DFT results

amorphous InGaZnO4 with 6.9 OH/nm², band of the bend of OH bonded to two Zn (the lower in wavenumber of 2 such; one mode per cell) at the reacting site after the step O-H* + MoO2Cl2 → O-MoO2Cl* + HCl, 1.2 nm² cell by rev-vdW-DF2 (remark: such values missed their lab check in r2SCAN+rVV10; one small patch, and a learned potential made the glass; the product may have lower forms) => harm. freq. 615 cm-1